First-principles data

crystal, symmetry, system, theory, remark, "m_loc(As), q = +4, PAW-sphere projection [μ_B]"
orthorhombic perovskite lead(II) zirconate, "Pbam, No. 55", "substitutional As on the O site, on the 4e site with 2 Zr + 2 Pb neighbours at a mean 2.33 Å", DFT-r2SCAN, this charge state isn't settled, 0.25